Simulation summary

Task: estimate the DFT-PBEsol result for Hf<sub>2</sub>CSe in R3m, No. 160.
Answer: c<sub>33</sub> 335.5 GPa, c<sub>44</sub> 145.4 GPa, Poisson's ratio (Voigt–Reuss–Hill average) 0.208, aggregate compressional wave velocity V<sub>P</sub> 5.337 km/s, polycrystalline shear wave velocity 3.242 km/s and Debye temperature Θ<sub>D</sub> from the average sound velocity 428.5 K